Formula & System & Theory & Remark & Result \\
\hline
bare rutile SnO2(110) & ordered monolayer of the phosphonic acid C18H39O3P (R-PO(OH)2 → RPO3H* + H*, R = octadecyl, H* on a surface anion), 2.33 molecules/nm², 1 per cell & BEEF-vdW on rev-vdW-DF2 geometries & this kind of calculation missed its lab check; sensitive to the slab's thickness; such changes were mostly too negative; protons moved, so the layer isn't quite the equation's product & change in work function on coating (the step in the vacuum level, with no band bending) -1.13 eV \\
β-Si$_{3}$N$_{4}$(0001) surface with 6.0 OH/nm² and 6.0 NH/nm² & ordered monolayer of the silanetriol C12H12O3Si (O-H* + R-Si(OH)3 → O-Si(OH)2R* + H2O, R = biphenyl-4-yl), 2 molecules/nm², 1 per cell & r2SCAN+rVV10 on rev-vdW-DF2 geometries & this kind of calculation missed its lab check; such changes were mostly too negative; the silanes aren't cross-linked & change in work function on coating (the step in the vacuum level, with no band bending) -1.54 eV \\
bare Co(0001) & ordered monolayer of the carboxylic acid C9H18O2 (R-COOH → RCOO* + ½ H2, R = octyl), 3.81 molecules per nm², 1 per cell & BEEF-vdW on rev-vdW-DF2 geometries & this kind of calculation missed its lab check; such changes were mostly too negative & change in work function on coating -1.24 eV \\
unmodified copper (100) & ordered monolayer of the thiol C8H18S (R-SH → RS* + ½ H2, R = octyl), 3.94 molecules/nm², 1 per cell & optB88-vdW on rev-vdW-DF2 geometries & this kind of calculation missed its lab check; without the metal adatoms that real thiolates bind; such changes were mostly too negative; noisy by about 0.05 eV & change in work function on coating -1.50 eV \\
unmodified gold (111) & ordered monolayer of the thiol C10H5F17S (R-SH → RS* + ½ H2, R = 1H,1H,2H,2H-perfluorodecyl), 2.75 molecules/nm², 1 per cell & optB88-vdW on rev-vdW-DF2 geometries & this kind of calculation missed its lab check; without the metal adatoms that real thiolates bind; such changes were mostly too negative; noisy by about 0.05 eV; without the herringbone reconstruction & change in work function on coating -0.22 eV \\
4H-SiC(0001), with one OH on each top Si atom & ordered monolayer of the aminosilane C22H49NSi (O-H* + R-SiMe2(NMe2) → O-SiMe2R* + HNMe2, R = octadecyl), 2.04 molecules/nm², 1 per cell & rev-vdW-DF2 & this kind of calculation missed its lab check; on the hexagonally stacked one of this polytype's two terraces; such changes were mostly too negative & change in work function on coating (the step in the vacuum level, with no band bending) -0.02 eV \\
unmodified ruthenium (0001) & ordered monolayer of the carboxylic acid C5H10O2 (R-COOH → RCOO* + ½ H2, R = butyl), 3.97 molecules/nm², 1 per cell & optB88-vdW on rev-vdW-DF2 geometries & this kind of calculation missed its lab check; such changes were mostly too negative; noisy by about 0.05 eV & change in work function on coating -1.59 eV \\
clean α-Al$_{2}$O$_{3}$(0001) surface & ordered monolayer of the carboxylic acid C13H26O2 (R-COOH → RCOO* + H*, R = dodecyl, H* on a surface anion), 5.11 molecules/nm², 1 per cell & r2SCAN+rVV10 on rev-vdW-DF2 geometries & this kind of calculation missed its lab check; such changes were mostly too negative & change in work function on coating (the step in the vacuum level, with no band bending) -0.41 eV \\
unmodified platinum (111) & ordered monolayer of the thiol C11H24S (R-SH → RS* + ½ H2, R = undecyl), 4.28 molecules/nm², 2 per cell & r2SCAN+rVV10 on rev-vdW-DF2 geometries & this kind of calculation missed its lab check; such changes were mostly too negative & change in work function on coating -2.26 eV \\
unmodified rhodium (111) & ordered monolayer of the phosphonic acid C12H27O3P (R-PO(OH)2 → RPO3H* + ½ H2, R = dodecyl), 3.22 molecules/nm², 1 per cell & r2SCAN+rVV10 on rev-vdW-DF2 geometries & this kind of calculation missed its lab check; such changes were mostly too negative & change in work function on coating -1.34 eV \\
bare Cu2O(111) & ordered monolayer of the alcohol C10H5F17O (R-OH → RO* + H*, R = 1H,1H,2H,2H-perfluorodecyl, H* on a surface anion), 2.15 molecules per nm², 2 per cell & BEEF-vdW on rev-vdW-DF2 geometries & this kind of calculation missed its lab check; such changes were mostly too negative; a non-stoichiometric surface may be more stable; protons moved, so the layer isn't quite the equation's product; includes a rearrangement of the surface & change in work function on coating (the step in the vacuum level, with no band bending) -0.97 eV \\
Si(111) with a full monolayer of atomic H in atop positions & ordered monolayer of the alkyne C6H10 (Si-H* + R-C≡CH → Si-CH=CHR*, R = butyl), 3.91 molecules/nm², 2 per cell & optB88-vdW on rev-vdW-DF2 geometries & this kind of calculation missed its lab check; such changes were mostly too negative & change in work function on coating (the step in the vacuum level, with no band bending) -1.02 eV \\